r²SCAN run on amorphous InGaZnO4 (cooled at 270 K/ps), In atom (bonded to 5 O; to 6 O without the defect; 2.54 Å from the defect) at an O vacancy (charge +2; the missing O was bonded to 1 In, 1 Ga and 1 Zn; nearest metals Zn at 2.1 Å, In at 2.5 Å, Ga at 3.0 Å, Ga at 3.1 Å and Ga at 3.5 Å) (remark: not checked against measurements; a learned potential made the glass; without the cell's charged background, about 0.2 eV higher per unit of positive charge; with the core hole its sign may differ) finished: initial-state chemical shift of the In 1s binding energy from its mean in the defect-free film = 0.38 eV, initial-state contribution to the In 1s binding energy shift, referenced to the same atom with no defect present = 0.57 eV